Computed values

Crystal	Symmetry	Case	Theory	Remark	Result
bare, unpassivated (001) surface of the C54 polymorph of TiSi2	-	surface Ti atom (bonded to H and 8 Si; 0.1 Å below the adsorbate-free surface's top heavy atom) beside intact adsorbed W(NtBu)2(NMe2)2, coverage 0.64 per nm²	RPBE ΔSCF on r2SCAN+rVV10 geometries	its lab check passed, but had no case like this; the thin slab distorts; the surface is metastable, as it has a lower form; partly dissociated, with a bond stretched by over 18%; its calibration, in a metal, may not carry over; a bond of the surface opens	EB(Ti 2p3/2) (EF = 0, calibrated to one experimental line) 453.60 eV
monoclinic ZrO2	P2_1/c, #14	O(i)-Ti(Zr) associate, charge +1, spin 1/2, about C1 symmetry, nucleus: O with 1 O at 1.35 Å and 3 Zr at 2.20 to 2.78 Å, part of the defect and with the most spin	DD-PBE0 on HSE06 geometries	the sign means little, as η is near 1	CQ(¹⁷O) 14.0 MHz
amorphous In-Zn-O with In:Zn = 2:1	-	Zn atom (bonded to 4 O at 1.94 to 2.01 Å), defect-free, quenched sample 6	DFT (r2SCAN)	such values missed their lab check; a learned potential made the glass	⁶⁷Zn quadrupole coupling C_Q (eQV_zz/h) -8.3 MHz; electric field gradient asymmetry parameter 0.74
Pd(111) with 1.0×10¹⁴ Cl/cm² on its terrace	-	etch step *PdCl + *Cl → PdCl2(g) (the Pd is an adatom, and takes Cl from the terrace), 1.05 nm² cell	r2SCAN+rVV10	not checked against measurements; a higher saddle may lie on the way; r2SCAN+rVV10's magnetism here may be an artefact	reaction barrier 0.04 eV; reverse activation barrier relative to the adsorbed products 0.35 eV
intact O site in the near-interface region of amorphous Al2O3 on SnO(001)	-	6.0 Å into the amorphous Al2O3 from interface 1, total charge +1, reaction: O-H → H on another O, sought towards the channel's middle	r2SCAN+rVV10 + transition-state theory with a kT/h prefactor	one path at one site in one model; not checked against measurements	log10 kf (kf in s⁻¹, ZPE-corrected) at 125 °C 7.1; log10 kf (kf in s⁻¹, ZPE-corrected) at 400 °C 9.7
additional nickel atom in the amorphous As2Se3 matrix	-	Fermi level at mid-gap	PBEsol on r2SCAN geometries	the same calculation in r2SCAN missed its lab check; a learned potential made the glass; the guest binds to a flaw of the glass in some cells	energetically favored charge state 0.00 e
Si(001)-2×1 surface terminated by a top layer of Ge, otherwise free of adsorbates	-	reaction SnH2* → SnH* + H* (decomposition of an adsorbed fragment; the group's H moves to a surface Ge atom that is bonded to its site) bridging neighbouring atoms of two dimers in one row (Ge and Ge), 2.36 nm² cell	r2SCAN+rVV10	its k-points omit Γ, so the gap may be too wide; the reference surface relaxed to a lower form	computed thin-slab Eg including surface states prior to reaction 0.80 eV; computed band gap Eg of the thin slab with surface states at the transition-state geometry 0.88 eV; computed thin-slab band gap including surface states with the products adsorbed 0.76 eV
Cu on 1L 1T-ZrS2 (one adsorbed atom)	-	-	transition-state theory on PBEsol with r2SCAN+rVV10's prefactor	the same calculation in r2SCAN+rVV10 missed its lab check on barriers	hopping rate per path in the easiest direction at 25 °C 10 s⁻¹; hopping rate per path in the easiest direction at 100 °C 2100 s⁻¹; hopping rate per path in the easiest direction at 250 °C 920000 s⁻¹; hopping rate per path in the easiest direction at 400 °C 2.7e+07 s⁻¹
hexagonal MoC	P-6m2, #187	point defect Ge(C)	DFT (r2SCAN)	not checked against measurements	solution energy of Ge relative to bulk Ge and diamond 3.94 eV
bare TiN (100) substrate	-	Si atom (in C4H12NSi; bonded to 2 H and N, and to N of the surface) of the adsorbed product of the step SiH2(NHtBu)2 → SiH2(NHtBu)* + NHtBu*, coverage 0.86 per nm²	r2SCAN ΔSCF on r2SCAN+rVV10 geometries	not checked against measurements; the program warned about the relaxation's electronic state; the product may have lower forms; the hole is probably overscreened in this small cell	core-level Si 2p3/2 binding-energy shift (relative to Si bonded to 2 H and 2 N in gaseous SiH2(NHtBu)2, after adding the adsorbate-free surface's work function) -1.45 eV; final-state (screening) part of the Si 2p3/2 shift (relative to Si bonded to 2 H and 2 N in gaseous SiH2(NHtBu)2, after adding the adsorbate-free surface's work function) -2.46 eV
MgO	-	B(Mg)-B(Mg) associate, charge 0	DFT (r2SCAN)	such values missed their lab check	initial-state EB(defective) − EB(pristine) for O 1s, averaged over 2 atoms 1.6 Å from the defect center 0.52 eV; initial-state EB(defective) − EB(pristine) for O 1s, averaged over 2 atoms 2.2 Å from the defect center 1.04 eV; initial-state EB(defective) − EB(pristine) for O 1s, averaged over 2 atoms 2.8 Å from the defect center 1.01 eV; initial-state EB(defective) − EB(pristine) for O 1s, averaged over 2 atoms 3.0 Å from the defect center -0.80 eV; initial-state EB(defective) − EB(pristine) for O 1s, averaged over 2 atoms 3.9 Å from the defect center -0.86 eV
GaSb	F-43m	in uniaxial strain normal to (100), lateral lattice held	DFT (r2SCAN)	-	stored elastic energy at 1.2% elongation 1.1 meV/atom; stored elastic energy at 3% elongation 6.8 meV/atom; stored elastic energy at 6% elongation 26.2 meV/atom; stored elastic energy at 9% elongation 57.2 meV/atom; stored elastic energy at 12% elongation 98.5 meV/atom; stored elastic energy at 15% elongation 148.5 meV/atom
α-Ga2O3:Ta (R-3c) with Ta_Ga on 6.25% of Ga sites, 2.6×10²¹ cm⁻³	-	periodic array of neutral dopants, at the undoped r2SCAN lattice, no spin-orbit coupling	DFT (r2SCAN)	not checked against measurements; dopant states pin the Fermi level, so the carrier count is an estimate	Fermi level relative to the conduction band minimum 0.926 eV
WCl5 adsorbed on W(110)-(2×1)-O with 0.5 ML O in threefold hollows	-	coverage 0.88 per nm², intact	r2SCAN+rVV10	partly dissociated, with a bond stretched by over 18%; at best metastable, as a reacted form is lower in r2SCAN+rVV10	shortest bond length between an Cl atom of the adsorbate and an W atom of the surface 2.51 Å; shortest bond length between an W atom of the adsorbate and an O atom of the surface 2.05 Å; largest Δr(W–Cl) upon adsorption 0.495 Å
the gas-phase abstraction Cu(Me-amd) + OH → Cu(CH3NC(CH3)NCH2) + H2O	-	Me-amd: N,N'-dimethylacetamidinate	ωB97X-D3(BJ)	-	first reactant's reacting C–H bond length 1.10 Å; BO_Mayer(C–H) of the reacting bond in reactant 1 0.97; Cu partial charge in the first reactant (Hirshfeld scheme) 0.38 e; partial charge on the reacting carbon atom of the first reactant (Hirshfeld) -0.08 e
α-cristobalite SiO2(101) with 4.9 single silanols per nm²	-	C atom (in C7H17HfN2O2; bonded to H and 2 O) of the adsorbed product of the step O-Hf(NEtMe)3* + HCOOH → O-Hf(NEtMe)2(O2CH)* + HNEtMe (earlier: Hf(NEtMe)4 binds at O-H and loses NEtMe as HNEtMe), coverage 0.61 per nm²	HSE06 ΔSCF on r2SCAN+rVV10 geometries	its lab check passed, but had no case like this; the product may have lower forms; less sure, as electrons probably drifted into a level that the hole pulls down	C 1s BE (vs. E_vac of the adsorbate-free surface, one-point calibration to experiment) 294.89 eV
diffusion of the interstitial O along the Σ3 (112)[1-10] symmetric tilt grain boundary in CsCl-type RuAl	-	-	DFT (PBEsol)	not checked against measurements	E_segr vs the same defect in bulk RuAl (<0 = bound) -0.58 eV
Cl-covered GaN(0001), θ = 0.75 per top Ga atom	-	one impact of a neutral 25 eV Ar atom, incident along the normal, aimed at a point 0.1 Å from the highest atom, which is Cl, on a line that passes 0.13 Å from Cl 2.1 Å above the top and 0.40 Å from Ga at the top, slab at 0 K	r2SCAN molecular dynamics	the total energy wasn't well conserved; one trajectory, not a mean	E_kin of the remaining atoms at the final time step (500 fs) 7.20 eV; ΔE_pot(t_end = 500 fs) 8.28 eV; energy dissipated by the damping representing the surrounding solid by the end of the 500 fs run 7.79 eV
[Mn(H3SiO4)2(H2O)4]⁰(aq)	-	octahedral, sextet, ligand bound by 2 O, protonated at O ×6; ligand, in any protonation state: silicate	ωB97M-V/SMD//B3LYP-D4 with no outer waters	-	q_IAO(Mn) 1.44 e; average net charge per H3SiO4 ligand from IAO population analysis -0.83 e; average H2O ligand charge (IAO) 0.05 e; IAO charge on the most positive H 0.429 e; spin population on Mn 4.79
antipolar o-Hf0.5Zr0.5O2 (100) film (Pbca, freestanding, 6 cation layers thick)	-	indexed on a 10.0 × 5.2 × 5.1 Å cell, Hf and Zr in alternate planes, with 1 HF taken up on each face per 27 Å² cell	one-shot HSE06 on r2SCAN+rVV10 orbitals and geometries	not checked against measurements; sensitive to the arrangement of H; the k-mesh can miss a band edge	ionization energy averaged over both surfaces 8.88 eV; mean electron affinity of the two faces 3.13 eV; computed electronic band gap (counting any surface states) 5.74 eV
cubic ordered Ga0.25Al0.75P	P-43m, #215	point defect Au(i), an ordered alloy	r2SCAN with HSE06 band edges	a lower state may be missing; a charge may not be stable; such peaks were too low in GaN	peak emission energy Eem for hole capture at charge 0 (if radiative) 1.03 eV
elementary step N2H4* ⟶ NH2NH* + H* on a Ru(0001) surface precovered with 1,5-cyclooctadiene at 1.3 nm⁻²	-	1.59 nm² cell, cod: 1,5-cyclooctadiene	optB88-vdW//rev-vdW-DF2	the same calculation in rev-vdW-DF2 missed its lab check on clean surfaces' barriers	forward barrier Ea,fwd, referenced to the adsorbed reactant 0.84 eV; Ea of the reverse step, with the products adsorbed apart as the reference 1.67 eV
reaction Hf(CH3)(NH2)Cp2* + H* → Hf(NH2)Cp2* + CH4* on Hf/N-terminated HfN(100)	-	-	rev-vdW-DF2	this method missed its lab check	Ea relative to separately adsorbed reactants 1.82 eV
amorphous In-Ga-Zn oxide (In:Ga:Zn = 1:3:2)	-	O atom (neighbours Ga at 1.84 Å (which has 4 O), Zn at 1.93 Å (4 O), In at 2.15 Å (5 O)), defect-free, quenched sample 6, 1 eV broadening, energy scale calibrated to ZnO's measured peak	LAK with a full core hole on r2SCAN geometries	not checked against measurements; a learned potential made the glass	O K-edge absorption intensity at the top of peak 1 of 3 (as a cross section) 1.00 Mb; oxygen K-edge photoabsorption cross section at peak 2 of 3 0.58 Mb; O K-edge NEXAFS cross section at the 3rd of 3 maxima 0.38 Mb